Computed values

compound, case, functional, remark, S 2p3/2 initial-state shift vs. the substrate line [eV]
"zinc-blende ZnS(110) with one H2S per top-layer Zn, one third dissociated to SH + H", "surface S atom (bonded to H, and to 2 O of the adsorbate; 0.9 Å above the adsorbate-free surface's top heavy atom) beside reacted O3 (split into HO2 (with H from the slab, on S) and HOS (with SH from the slab, on Zn)), adsorbate coverage of 0.82 per nm²", r²SCAN ΔSCF on r²SCAN+rVV10 geometries, "its lab check passed, but had no case like this; the surface is metastable, as it has a lower form; other products may be lower", 4.65